First-principles data

formula & space group & theory & result \\
\hline
cubic TiIrSn & F-43m & DFT (r2SCAN) & net spin moment 0.3 Bohr magnetons per atom \\
rhombohedral PbPo(BO₃)₂ & R-3 & r2SCAN+rVV10 & atomic volume 13 Å^3/atom \\